Task: estimate the r2SCAN+rVV10 on rescaled PBEsol geometries result for the solute Mo on the (0001) surface of Ru in P63/mmc (unreconstructed, with the A step (close-packed, with a square microfacet), on the vicinal (01-19) surface with terraces 10.5 Å wide on average, between A and B steps in turn, one Mo per 8.1 Å of step, with Mo in place of a step-edge Ru atom).
Answer: local magnetic moment on Mo 0.0 Bohr magnetons

Task: estimate the r2SCAN-D4//ωB97X-D3(BJ) result for the gas-phase dissociative electron attachment e⁻ + SnCl3(OSiMe3) → SnCl2(OSiMe3)⁻ + Cl (remark: not checked against measurements).
Answer: reaction threshold energy from thermochemistry at 0 K -0.27 eV

Q: What does RPBE give for O diffusion along the coincidence interface of Mo(110) with Ti-terminated TiN(111) (surface cell ratio 14:13, misorientation 0.8°, ε1 = 0.2% and ε2 = -2.7% in TiN) (remark: the same calculation in r2SCAN missed its lab check; an idealized interface)?
A: The diffusion barrier of interstitial O along [1̄11] is 1.55 eV and the diffusion barrier of interstitial O along [11̄2] is 1.55 eV.

Q: What does HSE give for interstitial N (Nᵢ) in rhombohedral antimony telluride in R3̄m (remark: this charge state isn't settled)?
A: The closest nitrogen–tellurium distance, charge state -1 is 2.05 angstrom and the closest nitrogen–antimony distance, charge state -3 is 2.07 angstrom.